- Ba3Ag2Zn4 (#12): r2SCAN unscreened Drude plasma energy 3.92 eV, smallest eigenvalue of the unscreened plasma frequency tensor 3.46 eV, lowest plasmon frequency 7.57 eV, −ε′/ε″ (633 nm) 1.2, percentage of solar radiation absorbed by an opaque slab 31 %, T_lum (film thickness 10 nm) 46 %
- LiRhP (P4/nmm): r2SCAN unscreened Drude plasma energy 4.06 eV, smallest eigenvalue of the unscreened plasma frequency tensor 2.13 eV, lowest plasmon frequency 18.94 eV, percentage of solar radiation absorbed by an opaque slab 56 %, T_lum (film thickness 10 nm) 40 %, width of the hyperbolic frequency range 0.00 eV